r²SCAN on r²SCAN+rVV10 geometries gives a C atom (in C2H6N; bonded to 3 H and N; one of 2 alike) of the adsorbed product of the step SiMe3(NMe2) → SiMe3* + NMe2* on uncovered (111) face of palladium (θ = 0.95 nm⁻²) (remark: the product may have lower forms) a Bader effective charge of carbon in the ground state of 0.35 e, a Bader charge of C with the core hole (hole charge included) of -0.75 e and a screening electrons gained by the adsorbate with the core hole (Bader count, which overstates charge transfer) of 0.60.